H-terminated Si$_{0.5}$Ge$_{0.5}$(100)-(2×1) (one H per dimer atom), reaction Ge2H6 → GeH3* + GeH3* (opening one of the surface's Si-Ge bonds), 1.22 nm² supercell
functional: r2SCAN+rVV10
remark: one random arrangement of the alloy
length of the new Ge-Ge bond in the product: 2.43 Å
length of the new Ge-Si bond in the product: 2.39 Å

V/1H-MoS$_2$ monolayer with one upper-face S monovacancy (one V atom, no substrate)
functional: RPBE on r2SCAN+rVV10 geometries
remark: the same calculation in r2SCAN+rVV10 missed its lab check
binding energy (at its deepest site, against the free atom, positive if bound): 3.63 eV
energy relative to the free atom (at the transition state for passing through): -0.23 eV
energy relative to an adatom on the pristine sheet (at its deepest site): -1.61 eV
energy relative to an adatom on the pristine sheet (at the transition state for passing through): 1.79 eV

oxygen interstitial in an amorphous Al$_2$O$_3$ capacitor stack with TiN(001) electrodes and 5.2 additional O atoms per nm², 2.1 Å from the outermost atomic plane of the electrode at interface 2, 8.6×10¹³ cm⁻²
functional: HSE06 hybrid DFT
remark: one site in one model; the defect moves or rebonds away from this site; includes another atom's leaving its site
number of Bader electrons that the electrode gains from the defect: -1.55
Bader charge of the O atom: -1.42 e

Os$_4$LaSb$_{12}$ [#204], r2SCAN-relaxed structure
functional: HSE06 + Boltzmann transport with a constant mean free path
remark: the same calculation in r2SCAN missed its lab check
ordinary weak-field Hall coefficient at 295 K (negative if electron-like): 21.3 ×10⁻¹⁰ m³/C